DFT results

[HISS] Si vacancy with added H near the interface of amorphous SiO2 on amorphous InGaZnO4, depth in a-SiO2 = 1.8 Å, relative to interface 1 (remark: one site in one model; includes a wider rearrangement of the stack; the same calculation in HSE06 missed its lab check): Fermi level above the amorphous InGaZnO4 VBM at which charge states +1 and -1 have equal formation energy = 2.51 eV